Computed values

When an O atom (bonded to 4 Zn; 3.86 Å from the defect) at interstitial H (charge -1; as a hydroxyl; nearest metals Zn at 2.4 Å, Ga at 2.5 Å, Zn at 2.5 Å, Zn at 2.5 Å and Ga at 3.0 Å) in amorphous Ga-Zn oxide (Ga:Zn = 1:2) is calculated with r²SCAN (remark: such values missed their lab check; a learned potential made the glass; metals trap two of the electrons, and in HSE06 such forms are almost never as stable as charge +1), the quadrupole coupling C_Q of ¹⁷O is -1.75 MHz and the field-gradient asymmetry η is 0.69.

We ran r²SCAN on an O atom (bonded to 2 In and 2 Zn; 3.61 Å from the defect) at interstitial H (charge -1; as H on metal; nearest metals Zn at 1.6 Å, In at 2.1 Å, In at 2.9 Å, In at 3.0 Å and In at 3.1 Å) in amorphous In-Ga-Zn oxide (In:Ga:Zn = 4:2:3) (remark: such values missed their lab check; a learned potential made the glass; usually not the lowest form at this charge) and found that its quadrupole coupling C_Q of ¹⁷O is 2.86 MHz and its field-gradient asymmetry η is 0.78.

When an O atom (bonded to 1 In, 1 Ga and 2 Zn; 3.00 Å from the defect) at interstitial H (charge +1; as a hydroxyl; nearest metals Ga at 2.4 Å, Zn at 2.5 Å, In at 2.7 Å, Ga at 2.8 Å and In at 3.1 Å) in amorphous InGaZnO4 is calculated with HSE06 on r²SCAN geometries (remark: such values missed their lab check; a learned potential made the glass; the sign means little, as η is near 1), the quadrupole coupling C_Q of ¹⁷O is 1.42 MHz.

When an O atom (bonded to 3 In and 1 Zn; 3.00 Å from the defect) at interstitial H (charge -1; as a hydroxyl; nearest metals Ga at 2.3 Å, In at 2.4 Å, In at 2.6 Å, Zn at 2.7 Å and In at 2.7 Å) in amorphous 4:1:1 indium-gallium-zinc oxide is calculated with r²SCAN (remark: such values missed their lab check; a learned potential made the glass; metals trap two of the electrons, and in HSE06 such forms are almost never as stable as charge +1), the quadrupole coupling C_Q of ¹⁷O is 2.65 MHz and the field-gradient asymmetry η is 0.55.

We ran r²SCAN with semicore states on an O atom (bonded to 2 In, 1 Ga and 1 Zn at 1.88 to 2.60 Å) in amorphous In-Ga-Zn oxide (In:Ga:Zn = 2:1:1) (defect-free, quenched sample 7) (remark: such values missed their lab check; a learned potential made the glass; the sign means little, as η is near 1) and found that its quadrupole coupling C_Q of ¹⁷O is 2.53 MHz.

We ran r²SCAN on an O atom (bonded to 4 In; 2.68 Å from the defect) at an O vacancy holding one H (charge +1; as H on metal; the missing O was bonded to 3 In; nearest metals In at 2.0 Å, In at 2.1 Å, In at 2.8 Å, In at 3.3 Å and In at 3.7 Å) in amorphous In-Zn mixed oxide with a molar In-to-Zn ratio of 2:1 (remark: such values missed their lab check; a learned potential made the glass) and found that its quadrupole coupling C_Q of ¹⁷O is 1.78 MHz and its field-gradient asymmetry η is 0.82.

When an O atom (bonded to 2 In and 2 Zn; 2.77 Å from the defect) at interstitial H (charge -1; as H on metal; nearest metals Zn at 1.8 Å, In at 1.9 Å, Zn at 2.4 Å, In at 3.3 Å and Zn at 3.4 Å) in amorphous 2:1:2 indium-gallium-zinc oxide is calculated with HSE06 on r²SCAN geometries (remark: such values missed their lab check; a learned potential made the glass; usually not the lowest form at this charge), the quadrupole coupling C_Q of ¹⁷O is -2.18 MHz.

When an O atom (neighbours In at 2.05 Å (which has 5 O), In at 2.09 Å (6 O), Zn at 2.10 Å (4 O), In at 2.56 Å (5 O); 2.44 Å from the defect) at interstitial H (charge -1; as H on metal; nearest metals Zn at 1.7 Å, In at 2.0 Å, In at 2.6 Å, Zn at 3.0 Å and Ga at 3.1 Å) in amorphous 1:2:1 indium-gallium-zinc oxide is calculated with HSE06 on r²SCAN geometries (remark: such values missed their lab check; a learned potential made the glass; usually not the lowest form at this charge), the quadrupole coupling C_Q of ¹⁷O is -2.93 MHz and the field-gradient asymmetry η is 0.50.

When an O atom (bonded to 4 Zn at 1.95 to 2.14 Å) in amorphous 1:1:2 indium-gallium-zinc oxide (quenched structure 2, no defects) is calculated with HSE06 on r²SCAN geometries (remark: such values missed their lab check; a learned potential made the glass), the quadrupole coupling C_Q of ¹⁷O is 3.29 MHz.

We ran LAK on r²SCAN geometries on an O atom (bonded to 1 In and 3 Zn at 1.98 to 2.09 Å) in amorphous 1:3:6 indium-gallium-zinc oxide (quenched structure 1, no defects) (remark: such values missed their lab check; a learned potential made the glass; the sign means little, as η is near 1) and found that its quadrupole coupling C_Q of ¹⁷O is 1.80 MHz.

When an O atom (bonded to 2 Ga and 1 Zn at 1.83 to 2.01 Å) in amorphous In-Ga-Zn oxide (In:Ga:Zn = 1:4:1) (defect-free, quenched sample 2) is calculated with r²SCAN (remark: such values missed their lab check; a learned potential made the glass; the sign means little, as η is near 1), the quadrupole coupling C_Q of ¹⁷O is -3.67 MHz and the field-gradient asymmetry η is 0.93.

When an O atom (bonded to 3 Ga; 3.43 Å from the defect) at interstitial H (charge -1; as a hydroxyl; nearest metals Ga at 2.3 Å, Zn at 2.8 Å, Ga at 3.0 Å, Ga at 3.1 Å and Ga at 3.1 Å) in amorphous Ga-Zn mixed oxide with a molar Ga-to-Zn ratio of 5:1 is calculated with r²SCAN (remark: such values missed their lab check; a learned potential made the glass; metals trap two of the electrons, and in HSE06 such forms are almost never as stable as charge +1; the sign means little, as η is near 1), the quadrupole coupling C_Q of ¹⁷O is 4.12 MHz and the field-gradient asymmetry η is 0.94.

When an O atom (bonded to 1 In and 2 Ga; 3.95 Å from the defect) at an O vacancy holding two H (charge +2; as one H on metal and a hydroxyl; the missing O was bonded to 1 In and 2 Ga; nearest metals Ga at 1.8 Å, Ga at 1.9 Å, In at 2.4 Å, Ga at 3.4 Å and In at 3.8 Å) in amorphous In-Ga mixed oxide with a molar In-to-Ga ratio of 1:1 is calculated with r²SCAN (remark: such values missed their lab check; a learned potential made the glass), the quadrupole coupling C_Q of ¹⁷O is 6.14 MHz and the field-gradient asymmetry η is 0.50.

We ran HSE06 on r²SCAN geometries on an O atom (bonded to 4 In; 3.91 Å from the defect) at an O vacancy holding one H (charge -1; as H on metal; the missing O was bonded to 3 In and 1 Zn; nearest metals In at 1.7 Å, In at 2.3 Å, In at 2.5 Å, In at 2.5 Å and Zn at 3.5 Å) in amorphous In-Zn oxide (In:Zn = 1:1) (remark: such values missed their lab check; a learned potential made the glass; it may ionize in a larger cell; metals trap two of the electrons, and in HSE06 such forms are almost never as stable as charge +1) and found that its quadrupole coupling C_Q of ¹⁷O is -2.41 MHz.

We ran r²SCAN with semicore states on an O atom (bonded to 1 In, 1 Ga and 1 Zn at 1.83 to 2.20 Å) in amorphous 1:3:2 indium-gallium-zinc oxide (quenched structure 4, no defects) (remark: such values missed their lab check; a learned potential made the glass) and found that its quadrupole coupling C_Q of ¹⁷O is 4.10 MHz.

We ran r²SCAN on an O atom (bonded to 3 Zn; to 4 Zn without the defect; 1.62 Å from the defect) at an O vacancy holding two H (charge +2; as one H on metal and a hydroxyl; the missing O was bonded to 1 In and 3 Zn; nearest metals Zn at 1.9 Å, Zn at 1.9 Å, In at 2.4 Å, Zn at 2.5 Å and Zn at 3.0 Å) in amorphous In-Zn mixed oxide with a molar In-to-Zn ratio of 1:3 (remark: such values missed their lab check; a learned potential made the glass; the sign means little, as η is near 1) and found that its quadrupole coupling C_Q of ¹⁷O is -3.42 MHz and its field-gradient asymmetry η is 0.94.

When an O atom (bonded to 3 Ga; 2.50 Å from the defect) at an O vacancy holding one H (charge +1; as H on metal; the missing O was bonded to 3 Ga; nearest metals Ga at 1.8 Å, Ga at 2.0 Å, Ga at 2.3 Å, Ga at 3.3 Å and Zn at 3.4 Å) in amorphous Ga-Zn mixed oxide with a molar Ga-to-Zn ratio of 2:1 is calculated with r²SCAN (remark: such values missed their lab check; a learned potential made the glass), the quadrupole coupling C_Q of ¹⁷O is 5.46 MHz and the field-gradient asymmetry η is 0.56.

When an O atom (bonded to 2 In and 2 Zn; 3.28 Å from the defect) at interstitial H (charge -1; as a hydroxyl; nearest metals Zn at 2.5 Å, Zn at 2.6 Å, Zn at 2.6 Å, In at 2.9 Å and In at 2.9 Å) in amorphous 5:1:3 indium-gallium-zinc oxide is calculated with HSE06 on r²SCAN geometries (remark: such values missed their lab check; a learned potential made the glass; metals trap two of the electrons, and in HSE06 such forms are almost never as stable as charge +1; includes a lasting rearrangement of the glass; the sign means little, as η is near 1), the quadrupole coupling C_Q of ¹⁷O is -1.99 MHz.

We ran r²SCAN on an O atom (bonded to 3 In; 3.96 Å from the defect) at an O vacancy (charge +2; the missing O was bonded to 2 In and 1 Zn; nearest metals In at 1.9 Å, Zn at 2.0 Å, In at 2.2 Å, In at 3.0 Å and In at 3.2 Å) in amorphous In-Zn mixed oxide with a molar In-to-Zn ratio of 5:1 (remark: such values missed their lab check; a learned potential made the glass; the structure isn't a minimum in HSE06) and found that its quadrupole coupling C_Q of ¹⁷O is 3.58 MHz and its field-gradient asymmetry η is 0.28.

We ran HSE06 on r²SCAN geometries on an O atom (bonded to 2 In and 2 Ga; 3.91 Å from the defect) at an O vacancy holding one H (charge +1; as H on metal; the missing O was bonded to 1 In and 2 Ga; nearest metals Ga at 1.9 Å, Ga at 2.0 Å, In at 2.3 Å, In at 3.3 Å and Ga at 3.5 Å) in amorphous In-Ga mixed oxide with a molar In-to-Ga ratio of 1:2 (remark: such values missed their lab check; a learned potential made the glass) and found that its quadrupole coupling C_Q of ¹⁷O is 3.35 MHz.

We ran r²SCAN with semicore states on an O atom (bonded to 3 Ga at 1.84 to 2.03 Å) in amorphous In-Ga mixed oxide with a molar In-to-Ga ratio of 1:5 (quenched structure 1, no defects) (remark: such values missed their lab check; a learned potential made the glass) and found that its quadrupole coupling C_Q of ¹⁷O is 3.50 MHz.

When an O atom (bonded to 1 In and 2 Ga; to 2 In and 1 Ga without the defect; 2.91 Å from the defect) at an O vacancy holding one H (charge -1; as H on metal; the missing O was bonded to 3 In and 1 Ga; nearest metals In at 2.1 Å, Ga at 2.2 Å, In at 2.5 Å, In at 2.7 Å and In at 3.7 Å) in amorphous In-Ga mixed oxide with a molar In-to-Ga ratio of 3:1 is calculated with LAK on r²SCAN geometries (remark: such values missed their lab check; a learned potential made the glass; it may ionize in a larger cell; metals trap two of the electrons, and in HSE06 such forms are almost never as stable as charge +1), the quadrupole coupling C_Q of ¹⁷O is 3.76 MHz.

We ran HSE06 on r²SCAN geometries on an O atom (of a hydroxyl; neighbours Zn at 2.16 Å (which has 4 O), In at 2.31 Å (6 O), In at 2.34 Å (6 O); H at 0.980 Å; 0.98 Å from the defect) at interstitial H (charge -1; as a hydroxyl; nearest metals Zn at 2.5 Å, In at 2.6 Å, In at 2.6 Å, In at 3.0 Å and In at 3.3 Å) in amorphous 10:1:1 indium-gallium-zinc oxide (remark: such values missed their lab check; a learned potential made the glass; it may ionize in a larger cell; metals trap two of the electrons, and in HSE06 such forms are almost never as stable as charge +1) and found that its quadrupole coupling C_Q of ¹⁷O is -5.56 MHz and its field-gradient asymmetry η is 0.87.

When an O atom (bonded to 3 Ga; 3.18 Å from the defect) at interstitial H (charge +1; as a hydroxyl; nearest metals Ga at 2.4 Å, Ga at 2.6 Å, Ga at 2.6 Å, Ga at 3.1 Å and Ga at 3.4 Å) in amorphous Ga2O3 is calculated with HSE06 on r²SCAN geometries (remark: such values missed their lab check; a learned potential made the glass; includes a lasting rearrangement of the glass), the quadrupole coupling C_Q of ¹⁷O is 5.38 MHz.